Calculated properties

compound & space group & system & method & remark & result \\
\hline
Co1 Cu2 Nb1 Ni1 Ti1 & P3m1, no. 156 & (1+1) SL & SCAN & - & density of states within about 0.4 eV of the Fermi level 0.786 states/eV per atom \\
Sc2 Se1 Te1 & R3m, no. 160 & - & PET-OMAD-S (machine-learned potential) & - & bulk modulus 77 GPa \\
CdTeSe2 & C2/m & - & r²SCAN & - & mean distance from Te to its 4 nearest neighbours 2.825 Å \\
Ga2 P1 Sb1 & C2/m, no. 12 & - & PBEsol & - & density of states within about 0.4 eV of the Fermi level 0.408 states/eV per atom \\
Co1 Mo2 Ni1 & I4/mmm, no. 139 & - & SevenNet-l3i5 (machine-learned potential) & - & bulk modulus 272 GPa \\
Ta1 Ti3 & Pmmn, no. 59 & - & PET-OMAD-S (machine-learned potential) & doubtful: it relaxed to a cell whose proportions differ from the given one's by over 8% & volume 17.0 Å³/atom \\
Co3 Ir3 Ti2 & R-3m, no. 166 & (1+1) SL & HSE06 & - & theoretical band gap 0.00 eV \\
Al2 Co1 Cu2 & Imm2, no. 44 & - & LDA & - & density of states within about 0.4 eV of the Fermi level 0.488 states/eV per atom \\
Al1 Fe1 P1 Ru1 & Pmm2, no. 25 & (2+2) SL & r²SCAN & doubtful & volume 13.5 Å³/atom \\
Au1 Cu1 Hg1 La1 & Amm2, no. 38 & (1+1) SL & vdW-DF-C09 & doubtful: it includes the strain energy of another functional's geometry & formation energy -0.39 eV/atom \\
Sr2FeCuO4 & Amm2 & 1 + 1 superlattice & AM05+U & - & net magnetic moment 0.57 μB/atom \\
MoPd3 & I4/mmm & - & EAM (force field) & - & bulk modulus 148 GPa \\